Calculated properties

* TaW, thin (010)-oriented layer, slab thickness ca. 9 Å, Miller indices {110} in the underlying cubic lattice, Mo substitution at the outermost Ta positions: PBEsol mean distance to the nearest neighbour 2.679 Å, height between the outermost atoms 6.675 Å, distance from a replaced site to the nearest atom of the rest of the film 2.694 Å
* Ge5Si3C2 (space group R3m), (11-20) surface, 5.4 Å film: PBEsol surface energy 0.74 J/m2
* ZrNbC$_{2}$ (space group R$\bar{3}$m): PBEsol density of states within about 0.4 eV of the Fermi level 0.297 states/eV per atom
* ZnCd$_{2}$Hg$_{3}$Te$_{6}$ (space group P1): PBEsol formation energy -0.27 eV/atom
* SiO2 (space group I41/amd): HSE06 calculated widest gap near the Fermi level 7.655 eV, calculated gap between filled and empty levels 7.655 eV; vs measured: SiO2 (phase not stated): band gap 9.0 eV (indirect)
* orthorhombic palladium monogermanide: PET-MAD-S 1.6 (machine-learned potential) formation energy -0.42 eV/atom
* ordered YSc$_{0.5}$In$_{0.5}$N$_{2}$ (space group C2/m): PET-OMat-S (machine-learned potential) volume 13.5 Å³/atom
* YSc$_{2}$AlN$_{4}$ (space group Cmmm): PBEsol (remark: doubtful: it includes the strain energy of another functional's geometry) energy of mixing from YSc3N4 and YAl3N4 in the Cmmm structure 20.87 meV/atom
* InAl4Sb5 (space group Cm), S substituting for Sb (site 5 of 5), 1 in 15: HSE06 (remark: doubtful) net spin moment of the cell 0.500 μB, largest spin moment on one atom 0.085 μB
* ZrMo$_{2}$ Laves phase, neutral vacant Zr site ($\mathrm{Va_{Zr}}$), 24-atom simulation cell: LDA density of states within about 0.4 eV of the Fermi level 0.869 states/eV per atom
* ordered Hf$_{0.5}$Ti$_{0.5}$O$_{2}$ (space group C2/m), (100) surface plane, film thickness 10.0 Å: WC (remark: doubtful: it includes the strain energy of another functional's geometry) surface energy 1.33 J/m2
* Al$_{2}$NP (space group P3m1), C incorporated on the P sublattice ($\mathrm{C_{P}}$), substitution level 1/9: PBE lattice constant a 3.434 Å, lattice constant c 5.756 Å, mean distance from the doped site to its 4 nearest neighbours 1.954 Å, change in volume per atom -3.625 %
* MoCo2B4 (space group Immm), (001) surface, 12.4 Å film: PBEsol surface energy 2.65 J/m2
* titanium arsenide (space group P6$_{3}$/mmc), (11$\bar{2}$0) surface plane, film thickness 3.7 Å: PBE surface energy 0.91 J/m2
* Hf2ZrTi2N5 (space group Imm2), (010) surface, 4.4 Å film: r²SCAN+rVV10 density of states within about 0.2 eV of the Fermi level 0.552 states/eV per atom
* LiCrAsBr (space group P3m1): PBE+U (remark: doubtful: the moment doesn't fit the electron count, so bands are partly filled on this k-mesh) largest spin moment on one atom 3.622 μB
* tetragonal germanium dioxide, (001) surface plane, film thickness 5.8 Å: HSE06@PBE ionization energy 9.52 eV
* Be$_{2}$Mg$_{2}$ZnO$_{5}$ (space group Imm2): MACE-MPA-0+D3(BJ) (machine-learned potential) volume 9.6 Å³/atom
* InGa$_{2}$Al$_{3}$Te$_{6}$, Zn incorporated on the Ga sublattice ($\mathrm{Zn_{Ga}}$) in a sheet, substitution level 1/6: HSE03 net spin moment of the cell 1 μB, largest spin moment on one atom 0.089 μB
* rock-salt GaAs (space group Fm-3m): GFN1-xTB (tight binding) bulk modulus 70 GPa; vs measured: GaAs (F-43m): bulk modulus 74.7 GPa
* ordered KBr$_{0.5}$I$_{0.5}$ (space group P4/mmm), (110) surface plane, film thickness 8.9 Å: PBE surface energy 0.12 J/m2
* Ta$_{3}$Si$_{5}$Ge (space group C2): PBEsol density of states within about 0.4 eV of the Fermi level 0.301 states/eV per atom, energy of mixing from TaSi2 and TaGe2 in the P6222 structure 10.50 meV/atom
* aluminum nitride, neutral Al self-interstitial ($\mathrm{Al_{i}}$), 48-atom simulation cell: revPBE+D3(BJ) calculated widest gap near the Fermi level 1.996 eV, calculated gap between filled and empty levels 0.104 eV; vs measured: undoped AlN (wurtzite, P63mc): band gap 6.28 eV (300 K)
* ordered Sn$_{0.25}$Si$_{0.25}$Ge$_{0.5}$ (space group P$\bar{4}$m2): PW91 density of states within about 0.4 eV of the Fermi level 0.059 states/eV per atom